Simulation summary

La3MnInS7 (P63) | r²SCAN | In–S nearest-neighbor distance 2.40 Å | Mn–S nearest-neighbor distance 2.54 Å | La–S nearest-neighbor distance 2.89 Å
orthorhombic NbVO4 (Cmm2, No. 35) | r2SCAN+U | Nb–O nearest-neighbor distance 1.92 Å | V–O nearest-neighbor distance 1.99 Å
monoclinic K2NbBr4Cl2 (C2/m, No. 12) | r2SCAN+rVV10 | Nb–Cl nearest-neighbor distance 2.37 Å | Nb–Br nearest-neighbor distance 2.60 Å | K–Cl nearest-neighbor distance 3.24 Å
rhombohedral Li8PbO6 (octalithium plumbate) (R-3, No. 148) | r²SCAN | Li–O nearest-neighbor distance 1.87 Å | Pb–O nearest-neighbor distance 2.19 Å
tetragonal LiY(BH4)4 (lithium yttrium borohydride) (P-42m, No. 111) | r2SCAN+rVV10 | B–H nearest-neighbor distance 1.20 Å | Li–H nearest-neighbor distance 2.03 Å | Y–H nearest-neighbor distance 2.30 Å
monoclinic AlVO4 (aluminium vanadate) (C2/m, No. 12) | r²SCAN | V–O nearest-neighbor distance 1.64 Å | Al–O nearest-neighbor distance 1.84 Å
YbAu2Si2 (I4/mmm) | r²SCAN | shortest Si–Si distance 2.28 Å | Au–Si nearest-neighbor distance 2.55 Å | Yb–Si nearest-neighbor distance 3.23 Å
monoclinic KCr3S5 (C2/m, No. 12) | r²SCAN | Cr–S nearest-neighbor distance 2.34 Å | K–S nearest-neighbor distance 3.19 Å